First-principles data

Calculations on a nanosheet of germanium carbide (space group P6<sub>3</sub>/mmc) (4 ML) with DFT (LDA) yield an ionization potential of 5.22 eV.

Calculations on a nanosheet of In<sub>2</sub>SbI (space group P6<sub>3</sub>mc) (3 ML) with PBE+D3(BJ) (remark: doubtful) yield an ionization potential of 4.13 eV.

With optB86b-vdW, we obtain for a nanosheet of WMoS<sub>2</sub>Se<sub>2</sub> (space group Cm) (3 ML) (remark: doubtful) an ionization potential of 4.09 eV.

With DFT-PBEsol, we obtain for the (11-20) surface of InGaAs2 (space group P3m1) (8.3 Å film) an ionization potential of 5.14 eV.

With DFT-PBE, we obtain for the (11-20) surface of GaTaC2 (space group R3m) (3.4 Å film) an ionization potential of 4.21 eV.

With DFT-PBE, we obtain for the CdSn<sub>2</sub>Te<sub>3</sub> (10-10) surface (space group P-3m1) (15.5 Å thick film) an ionization potential of 4.60 eV.

Calculations on the HfMoN<sub>2</sub>O<sub>2</sub> (110) surface (space group C2/m) (11.2 Å thick film) with HSE06@PBE yield an ionization potential of 6.68 eV.

Calculations on the zinc tungstate (001) surface (space group P2/c) (10.0 Å thick film) with DFT-PBE yield an ionization potential of 7.74 eV.

Calculations on a thin film exposing the (0001) face of magnesium oxide (thickness of about 11 Å, with substitution of the outermost Mg by Zn) with MS2 yield an ionization potential of 5.92 eV.

With DFT-PBEsol, we obtain for the Ga<sub>3</sub>AsSb<sub>2</sub> (11-20) surface (space group P3m1) (4.2 Å thick film) an ionization potential of 4.99 eV.

Calculations on a nanosheet of InGaSSe (space group R3m) (1-layer slab) with PBE0@PBE (remark: doubtful) yield an ionization potential of 6.80 eV.

Calculations on a nanosheet of HfPtS<sub>2</sub>Te<sub>2</sub> with rSCAN (remark: doubtful) yield an ionization potential of 4.76 eV.

With PBE+D3(BJ), we obtain for a sheet of HfZrS4 (space group C2/m) (3 layers) an ionization potential of 6.34 eV.

Calculations on a nanosheet of 1T-hafnium diselenide (4 ML) with PBE+D3(BJ) yield an ionization potential of 5.44 eV.

Calculations on a thin film exposing the (110) face of aluminum arsenide (thickness of about 14 Å, with substitution of the outermost As by P) with revPBE+D3 yield an ionization potential of 5.20 eV.

With HSE06@PBE, we obtain for the (10-10) surface of wurtzite AlP (space group P63mc) (16.7 Å film) an ionization potential of 6.16 eV.

With DFT (LDA), we obtain for the calcium carbide (001) surface (space group I4/mmm) (6.3 Å thick film) an ionization potential of 5.98 eV.

Calculations on a nanosheet of Bi<sub>3</sub>SbO<sub>4</sub>Br<sub>4</sub> with DFT (LDA) (remark: doubtful) yield an ionization potential of 6.82 eV.

Calculations on a nanosheet of Ga<sub>2</sub>SeTe with PW91 (remark: doubtful) yield an ionization potential of 5.34 eV.

With DFT-PBEsol, we obtain for the GaAlAs<sub>2</sub> (010) surface (space group Cm) (4.0 Å thick film) an ionization potential of 5.46 eV.

Calculations on the Hg<sub>2</sub>ZnTe<sub>3</sub> (010) surface (space group Imm2) (20.6 Å thick film) with DFT-r2SCAN yield an ionization potential of 5.16 eV.

With optB88-vdW, we obtain for the 2H-SiGe (10-10) surface (H-terminated 13.6 Å slab) an ionization potential of 4.63 eV.

Calculations on a nanosheet of Al<sub>5</sub>GaSe<sub>6</sub> with DFT-r2SCAN (remark: doubtful) yield an ionization potential of 5.98 eV.

With HSEsol, we obtain for the (11-20) surface of MgZnNF (space group P-6m2) (3.5 Å film) an ionization potential of 6.02 eV.